DFT results

TASK predicts that Cs2TlInO4 in P2/m has a CBM effective mass of 0.38 m₀.
LMBJ gives Rb2CaThTe4 in P2/m a CBM effective mass of 1.34 m₀.
TASK gives Cs2PbZnF6 in Fm-3m a CBM effective mass of 0.93 m₀.
GGA-PBEsol predicts that Sr2CaBN3 in P4/mmm has a CBM effective mass of 0.29 m₀.